Computed values

| Crystal | Space group | Theory | Remark | Result |
|---|---|---|---|---|
| rhombohedral AgMnF6 | R-3 | DFT-PBEsol | doubtful: the cell is unstable against strain in DFT | elastic stiffness coefficient c11 1.24 GPa; elastic stiffness coefficient c12 48.28 GPa; elastic stiffness coefficient c13 23.16 GPa; elastic stiffness coefficient c33 59.49 GPa; elastic stiffness coefficient c44 -76.99 GPa |
| ScGa4AlP6 | P3m1 | DFT-HSE06 | doubtful: the cell is unstable against strain in DFT | elastic stiffness coefficient c11 146.2 GPa; elastic stiffness coefficient c12 53.48 GPa; elastic stiffness coefficient c13 44.47 GPa; elastic stiffness coefficient c33 170.5 GPa; elastic stiffness coefficient c44 -1.18 GPa |
| CdNbAu2 | P4/mmm | SevenNet-0 (machine-learned potential) | - | elastic stiffness coefficient c11 104.4 GPa; elastic stiffness coefficient c12 108.5 GPa; elastic stiffness coefficient c13 116.4 GPa; elastic stiffness coefficient c33 166.9 GPa; elastic stiffness coefficient c44 26.84 GPa |
| rhombohedral AlNaS2 | R-3m | DFT-HSE06 | doubtful: the cell is unstable against strain in DFT | elastic stiffness coefficient c11 105.4 GPa; elastic stiffness coefficient c12 30.92 GPa; elastic stiffness coefficient c13 15.80 GPa; elastic stiffness coefficient c33 186.7 GPa; elastic stiffness coefficient c44 -23.89 GPa |
| tetragonal NbTaSc2Ge2 | P-4m2 | PET-MAD-S 1.6 (machine-learned potential) | doubtful: the cell is unstable against strain in DFT | elastic stiffness coefficient c11 104.1 GPa; elastic stiffness coefficient c12 137.7 GPa; elastic stiffness coefficient c13 47.42 GPa; elastic stiffness coefficient c33 190.9 GPa; elastic stiffness coefficient c44 49.04 GPa |
| GaAl4N3As2 | R3m | MACE-MPA-0 (machine-learned potential) | - | elastic stiffness coefficient c11 128.1 GPa; elastic stiffness coefficient c12 47.05 GPa; elastic stiffness coefficient c13 24.60 GPa; elastic stiffness coefficient c33 115.0 GPa; elastic stiffness coefficient c44 -3.26 GPa |
| Ru2Cu3 | I4/mmm | SevenNet-l3i5 (machine-learned potential) | - | elastic stiffness coefficient c11 242.0 GPa; elastic stiffness coefficient c12 177.8 GPa; elastic stiffness coefficient c13 165.1 GPa; elastic stiffness coefficient c33 213.3 GPa; elastic stiffness coefficient c44 60.69 GPa |
| trigonal Cu3YSb2 | P-3m1 | PET-OMAD-S (machine-learned potential) | doubtful: the cell is unstable against strain in DFT | elastic stiffness coefficient c11 150.4 GPa; elastic stiffness coefficient c12 82.99 GPa; elastic stiffness coefficient c13 60.79 GPa; elastic stiffness coefficient c33 107.6 GPa; elastic stiffness coefficient c44 -29.07 GPa |
| tetragonal GaYP2 | P-4m2 | DFT-PBEsol | doubtful: the cell is unstable against strain in DFT | elastic stiffness coefficient c11 103.0 GPa; elastic stiffness coefficient c12 29.11 GPa; elastic stiffness coefficient c13 54.23 GPa; elastic stiffness coefficient c33 116.9 GPa; elastic stiffness coefficient c44 -17.08 GPa |
| rhombohedral ZnPb4S5 | R-3m | DFT-PBEsol | - | elastic stiffness coefficient c11 70.06 GPa; elastic stiffness coefficient c12 70.46 GPa; elastic stiffness coefficient c13 52.05 GPa; elastic stiffness coefficient c33 96.90 GPa; elastic stiffness coefficient c44 31.98 GPa |
| trigonal ZnPb5S6 | P-3m1 | DFT-PBEsol | - | elastic stiffness coefficient c11 70.38 GPa; elastic stiffness coefficient c12 68.62 GPa; elastic stiffness coefficient c13 51.25 GPa; elastic stiffness coefficient c33 94.97 GPa; elastic stiffness coefficient c44 34.00 GPa |
| cubic InRhPtHf | F-43m | SevenNet-0 (machine-learned potential) | doubtful: the cell is unstable against strain in DFT | elastic stiffness coefficient c11 156.1 GPa; elastic stiffness coefficient c12 172.1 GPa; elastic stiffness coefficient c44 51.59 GPa |
| Pt6In2N | Fm-3m | DFT-HSE06 | doubtful: the cell is unstable against strain in DFT | elastic stiffness coefficient c11 232.2 GPa; elastic stiffness coefficient c12 194.4 GPa; elastic stiffness coefficient c44 -1.66 GPa |
| hexagonal Al2CoSi | P63/mmc | DFT-PBEsol | doubtful: the cell is unstable against strain in DFT | elastic stiffness coefficient c11 165.6 GPa; elastic stiffness coefficient c12 192.5 GPa; elastic stiffness coefficient c13 79.09 GPa; elastic stiffness coefficient c33 257.3 GPa; elastic stiffness coefficient c44 70.96 GPa |
| cubic NiV | Pm-3m | DFT-HSE06 | doubtful: the cell is unstable against strain in DFT | elastic stiffness coefficient c11 159.8 GPa; elastic stiffness coefficient c12 379.9 GPa; elastic stiffness coefficient c44 -24.07 GPa |
| BiSeO | I4/mmm | DFT-HSE06 | - | elastic stiffness coefficient c11 138.0 GPa; elastic stiffness coefficient c12 77.38 GPa; elastic stiffness coefficient c13 41.43 GPa; elastic stiffness coefficient c33 123.8 GPa; elastic stiffness coefficient c44 -1.36 GPa |
| cubic SnInSb | F-43m | PET-OMat-S (machine-learned potential) | doubtful: the cell is unstable against strain in DFT | elastic stiffness coefficient c11 31.08 GPa; elastic stiffness coefficient c12 37.24 GPa; elastic stiffness coefficient c44 -6.25 GPa |
| trigonal Hg2Pb4Se5Te | P-3m1 | MACE-MPA-0 (machine-learned potential) | - | elastic stiffness coefficient c11 51.55 GPa; elastic stiffness coefficient c12 48.87 GPa; elastic stiffness coefficient c13 35.48 GPa; elastic stiffness coefficient c33 65.06 GPa; elastic stiffness coefficient c44 -8.70 GPa |
| tetragonal NiTa3 | P4/mmm | DFT-PBEsol | doubtful: the cell is unstable against strain in DFT | elastic stiffness coefficient c11 269.0 GPa; elastic stiffness coefficient c12 183.8 GPa; elastic stiffness coefficient c13 179.0 GPa; elastic stiffness coefficient c33 312.8 GPa; elastic stiffness coefficient c44 55.67 GPa |
| tetragonal PdCoMn4 | P4/mmm | MACE-MPA-0 (machine-learned potential) | - | elastic stiffness coefficient c11 113.3 GPa; elastic stiffness coefficient c12 114.8 GPa; elastic stiffness coefficient c13 101.6 GPa; elastic stiffness coefficient c33 115.6 GPa; elastic stiffness coefficient c44 95.27 GPa |
| BaSrPdSi | R3m | PET-OMat-S (machine-learned potential) | - | elastic stiffness coefficient c11 48.89 GPa; elastic stiffness coefficient c12 21.81 GPa; elastic stiffness coefficient c13 0.22 GPa; elastic stiffness coefficient c33 0.19 GPa; elastic stiffness coefficient c44 -0.04 GPa |
| rhombohedral caesium niobate | R3m | MACE-MPA-0 (machine-learned potential) | doubtful: the cell is unstable against strain in DFT | elastic stiffness coefficient c11 125.2 GPa; elastic stiffness coefficient c12 41.34 GPa; elastic stiffness coefficient c13 10.81 GPa; elastic stiffness coefficient c33 146.4 GPa; elastic stiffness coefficient c44 6.68 GPa |
| ThIn2F6 | P-62m | DFT-PBEsol | doubtful: the cell is unstable against strain in DFT | elastic stiffness coefficient c11 29.98 GPa; elastic stiffness coefficient c12 81.52 GPa; elastic stiffness coefficient c13 32.14 GPa; elastic stiffness coefficient c33 112.1 GPa; elastic stiffness coefficient c44 7.58 GPa |
| Hf2AuAg3 | P4mm | DFT-PBEsol | doubtful: the cell is unstable against strain in DFT | elastic stiffness coefficient c11 150.9 GPa; elastic stiffness coefficient c12 165.0 GPa; elastic stiffness coefficient c13 111.5 GPa; elastic stiffness coefficient c33 238.2 GPa; elastic stiffness coefficient c44 67.60 GPa |